diamond-structure Ge (Fd-3m) in which N replaces 1.56% of the atoms (N_N = 6.8×10²⁰ cm⁻³), neutral dopants on a regular lattice, r2SCAN cell of the dopant-free crystal, SOC off, L valley used for the CBM
functional: TASK on r2SCAN geometries
remark: not checked against measurements
Γ-valley offset from the conduction band edge in the undoped material: -0.077 eV
CBM-referenced energy of the pristine host's conduction valley at 0.81 of the Γ→X path: 0.439 eV

c-Ge (Fd-3m) containing 1.4×10²¹ Ga atoms per cm³ on lattice sites (3.12 at.%), neutral dopants on a regular lattice, r2SCAN cell of the dopant-free crystal, SOC off, L valley used for the CBM
functional: LAK on r2SCAN geometries
remark: not checked against measurements
Γ-valley offset from the conduction band edge in the undoped material: 0.032 eV
shift of the Γ-point conduction band valley relative to E_C after doping: 0.013 eV
CBM-referenced energy of the pristine host's conduction valley at 0.81 of the Γ→X path: 0.301 eV
energy shift upon doping of the conduction valley at 0.81 of the Γ–X distance, measured from the band edge: -0.020 eV

c-Ge (Fd-3m) containing 1.4×10²¹ Al atoms per cm³ on lattice sites (3.12 at.%), neutral dopants on a regular lattice, r2SCAN cell of the dopant-free crystal, SOC off, L valley used for the CBM
functional: DFT (r2SCAN)
remark: not checked against measurements
Γ-valley offset from the conduction band edge in the undoped material: -0.062 eV
shift of the Γ-point conduction band valley relative to E_C after doping: 0.053 eV
CBM-referenced energy of the pristine host's conduction valley at 0.81 of the Γ→X path: 0.346 eV
energy shift upon doping of the conduction valley at 0.81 of the Γ–X distance, measured from the band edge: -0.053 eV

diamond-structure Ge (Fd-3m) in which Sb replaces 0.781% of the atoms (N_Sb = 3.4×10²⁰ cm⁻³), neutral dopants on a regular lattice, r2SCAN cell of the dopant-free crystal, SOC off, L valley used for the CBM
functional: LAK on r2SCAN geometries
remark: not checked against measurements
Γ-valley offset from the conduction band edge in the undoped material: 0.032 eV
shift of the Γ-point conduction band valley relative to E_C after doping: 0.009 eV
CBM-referenced energy of the pristine host's conduction valley at 0.81 of the Γ→X path: 0.300 eV
energy shift upon doping of the conduction valley at 0.81 of the Γ–X distance, measured from the band edge: -0.007 eV

Ge (Fd-3m) with As on 1.56% of the Ge sites (6.8×10²⁰ cm⁻³), periodic array of neutral dopants, at the undoped r2SCAN lattice, no spin-orbit coupling, conduction band edge taken at L
functional: HSE06 on r2SCAN geometries
remark: not checked against measurements
Γ-valley offset from the conduction band edge in the undoped material: -0.042 eV
shift of the Γ-point conduction band valley relative to E_C after doping: -0.016 eV
CBM-referenced energy of the pristine host's conduction valley at 0.81 of the Γ→X path: 0.322 eV
energy shift upon doping of the conduction valley at 0.81 of the Γ–X distance, measured from the band edge: 0.018 eV

Ge (Fd-3m) with Tl on 1.56% of the Ge sites (6.8×10²⁰ cm⁻³), periodic array of neutral dopants, at the undoped r2SCAN lattice, no spin-orbit coupling, conduction band edge taken at L
functional: TASK on r2SCAN geometries
remark: not checked against measurements
Γ-valley offset from the conduction band edge in the undoped material: -0.077 eV
shift of the Γ-point conduction band valley relative to E_C after doping: 0.006 eV
CBM-referenced energy of the pristine host's conduction valley at 0.81 of the Γ→X path: 0.439 eV
energy shift upon doping of the conduction valley at 0.81 of the Γ–X distance, measured from the band edge: -0.009 eV

c-Ge (Fd-3m) containing 1.4×10²¹ Si atoms per cm³ on lattice sites (3.12 at.%), neutral dopants on a regular lattice, r2SCAN cell of the dopant-free crystal, SOC off, L valley used for the CBM
functional: DFT (r2SCAN)
remark: not checked against measurements
Γ-valley offset from the conduction band edge in the undoped material: -0.062 eV
shift of the Γ-point conduction band valley relative to E_C after doping: 0.037 eV
CBM-referenced energy of the pristine host's conduction valley at 0.81 of the Γ→X path: 0.346 eV
energy shift upon doping of the conduction valley at 0.81 of the Γ–X distance, measured from the band edge: -0.026 eV

diamond-structure Ge (Fd-3m) in which N replaces 0.781% of the atoms (N_N = 3.4×10²⁰ cm⁻³), neutral dopants on a regular lattice, r2SCAN cell of the dopant-free crystal, SOC off, L valley used for the CBM
functional: DFT (r2SCAN)
remark: not checked against measurements
Γ-valley offset from the conduction band edge in the undoped material: -0.061 eV
shift of the Γ-point conduction band valley relative to E_C after doping: 0.110 eV
CBM-referenced energy of the pristine host's conduction valley at 0.81 of the Γ→X path: 0.345 eV
energy shift upon doping of the conduction valley at 0.81 of the Γ–X distance, measured from the band edge: 0.020 eV

diamond-structure Ge (Fd-3m) in which Sb replaces 1.85% of the atoms (N_Sb = 8.1×10²⁰ cm⁻³), neutral dopants on a regular lattice, r2SCAN cell of the dopant-free crystal, SOC off, L valley used for the CBM
functional: TASK on r2SCAN geometries
remark: not checked against measurements
Γ-valley offset from the conduction band edge in the undoped material: -0.077 eV
shift of the Γ-point conduction band valley relative to E_C after doping: 0.029 eV
CBM-referenced energy of the pristine host's conduction valley at 0.81 of the Γ→X path: 0.439 eV
energy shift upon doping of the conduction valley at 0.81 of the Γ–X distance, measured from the band edge: -0.027 eV

diamond-structure Ge (Fd-3m) in which N replaces 1.85% of the atoms (N_N = 8.1×10²⁰ cm⁻³), neutral dopants on a regular lattice, r2SCAN cell of the dopant-free crystal, SOC off, L valley used for the CBM
functional: HSE06 on r2SCAN geometries
remark: not checked against measurements; its carriers are neither clearly free nor bound
Γ-valley offset from the conduction band edge in the undoped material: -0.035 eV
CBM-referenced energy of the pristine host's conduction valley at 0.81 of the Γ→X path: 0.318 eV

diamond-structure Ge (Fd-3m) in which Al replaces 1.85% of the atoms (N_Al = 8.1×10²⁰ cm⁻³), neutral dopants on a regular lattice, r2SCAN cell of the dopant-free crystal, SOC off, L valley used for the CBM
functional: DFT (r2SCAN)
remark: not checked against measurements
Γ-valley offset from the conduction band edge in the undoped material: -0.062 eV
shift of the Γ-point conduction band valley relative to E_C after doping: 0.021 eV
CBM-referenced energy of the pristine host's conduction valley at 0.81 of the Γ→X path: 0.346 eV
energy shift upon doping of the conduction valley at 0.81 of the Γ–X distance, measured from the band edge: -0.023 eV

diamond-structure Ge (Fd-3m) in which As replaces 0.463% of the atoms (N_As = 2.0×10²⁰ cm⁻³), neutral dopants on a regular lattice, r2SCAN cell of the dopant-free crystal, SOC off, L valley used for the CBM
functional: TASK on r2SCAN geometries
remark: not checked against measurements
Γ-valley offset from the conduction band edge in the undoped material: -0.077 eV
shift of the Γ-point conduction band valley relative to E_C after doping: -0.037 eV
CBM-referenced energy of the pristine host's conduction valley at 0.81 of the Γ→X path: 0.439 eV
energy shift upon doping of the conduction valley at 0.81 of the Γ–X distance, measured from the band edge: -0.002 eV

diamond-structure Ge (Fd-3m) in which Sn replaces 1.56% of the atoms (N_Sn = 6.8×10²⁰ cm⁻³), neutral dopants on a regular lattice, r2SCAN cell of the dopant-free crystal, SOC off, L valley used for the CBM
functional: DFT (r2SCAN)
remark: not checked against measurements
Γ-valley offset from the conduction band edge in the undoped material: -0.062 eV
shift of the Γ-point conduction band valley relative to E_C after doping: 0.015 eV
CBM-referenced energy of the pristine host's conduction valley at 0.81 of the Γ→X path: 0.346 eV
energy shift upon doping of the conduction valley at 0.81 of the Γ–X distance, measured from the band edge: -0.018 eV

diamond-structure Ge (Fd-3m) in which Te replaces 1.85% of the atoms (N_Te = 8.1×10²⁰ cm⁻³), neutral dopants on a regular lattice, r2SCAN cell of the dopant-free crystal, SOC off, L valley used for the CBM
functional: HSE06 on r2SCAN geometries
remark: not checked against measurements
Γ-valley offset from the conduction band edge in the undoped material: -0.035 eV
shift of the Γ-point conduction band valley relative to E_C after doping: 0.170 eV
CBM-referenced energy of the pristine host's conduction valley at 0.81 of the Γ→X path: 0.318 eV
energy shift upon doping of the conduction valley at 0.81 of the Γ–X distance, measured from the band edge: 0.082 eV

diamond-structure Ge (Fd-3m) in which Si replaces 0.463% of the atoms (N_Si = 2.0×10²⁰ cm⁻³), neutral dopants on a regular lattice, r2SCAN cell of the dopant-free crystal, SOC off, L valley used for the CBM
functional: DFT (r2SCAN)
remark: not checked against measurements
Γ-valley offset from the conduction band edge in the undoped material: -0.062 eV
shift of the Γ-point conduction band valley relative to E_C after doping: 0.006 eV
CBM-referenced energy of the pristine host's conduction valley at 0.81 of the Γ→X path: 0.346 eV
energy shift upon doping of the conduction valley at 0.81 of the Γ–X distance, measured from the band edge: -0.004 eV

diamond-structure Ge (Fd-3m) in which Bi replaces 1.85% of the atoms (N_Bi = 8.1×10²⁰ cm⁻³), neutral dopants on a regular lattice, r2SCAN cell of the dopant-free crystal, SOC off, L valley used for the CBM
functional: HSE06 on r2SCAN geometries
remark: not checked against measurements
Γ-valley offset from the conduction band edge in the undoped material: -0.035 eV
CBM-referenced energy of the pristine host's conduction valley at 0.81 of the Γ→X path: 0.318 eV
energy shift upon doping of the conduction valley at 0.81 of the Γ–X distance, measured from the band edge: -0.010 eV

1.56 at.% Pb-substituted Ge (Fd-3m, impurity density 6.8×10²⁰ cm⁻³), periodic dopants in charge state q = 0, undoped lattice parameters from r2SCAN, w/o SOC, CB edge taken as Ec(L)
functional: LAK on r2SCAN geometries
remark: not checked against measurements
Γ-valley offset from the conduction band edge in the undoped material: 0.032 eV
shift of the Γ-point conduction band valley relative to E_C after doping: 0.005 eV
CBM-referenced energy of the pristine host's conduction valley at 0.81 of the Γ→X path: 0.301 eV
energy shift upon doping of the conduction valley at 0.81 of the Γ–X distance, measured from the band edge: -0.001 eV

diamond-structure Ge (Fd-3m) in which B replaces 0.463% of the atoms (N_B = 2.0×10²⁰ cm⁻³), neutral dopants on a regular lattice, r2SCAN cell of the dopant-free crystal, SOC off, L valley used for the CBM
functional: LAK on r2SCAN geometries
remark: not checked against measurements
Γ-valley offset from the conduction band edge in the undoped material: 0.032 eV
shift of the Γ-point conduction band valley relative to E_C after doping: -0.004 eV
CBM-referenced energy of the pristine host's conduction valley at 0.81 of the Γ→X path: 0.301 eV
energy shift upon doping of the conduction valley at 0.81 of the Γ–X distance, measured from the band edge: 0.004 eV